Computed values

## rock-salt MgO, interstitial boron atom (B_i), in the lowest-energy configuration along its migration path
DFT-PBEsol results
remark: not checked against measurements
defect relaxation volume in charge state +3 at EF = E_VBM: 18.0 Å^3
relaxation volume (charge state +3, electron reservoir at the CBM): 47.3 Å^3

## adsorbate-free Ru(0001), N atom (in C4H12N2Ti; bonded to 2 C and Ti) of the adsorbed product of the step Ti(NMe2)3* → Ti(NMe2)2* + NMe2* (earlier: Ti(NMe2)4 dissociates at its bond to NMe2), adsorbate coverage of 0.99 per nm²
r²SCAN ΔSCF on r²SCAN+rVV10 geometries results
remark: not checked against measurements; the product may have lower forms
initial-state part of the N 1s shift (relative to N bonded to 2 C and Ti in gaseous Ti(NMe2)4, after adding the adsorbate-free surface's work function): 1.70 eV